Calculated properties

| crystal | symmetry | system | method | theoretical band gap [eV] |
|---|---|---|---|---|
| Fe3RhN | Pm-3m, No. 221 | biaxially strained by -0.8% in the (111) plane | DFT (PBE) | 0.00 |
| BeLa2Sb2Te | P-6m2, No. 187 | pressure: 3 GPa | HSE06@PBE | 0.98 |